DFT results

Crystal	Space group	Functional	Electronic density of states near the Fermi level (within about 0.4 eV) [states/eV per atom]
La2PdAl2	C2/m, no. 12	r²SCAN+rVV10	0.704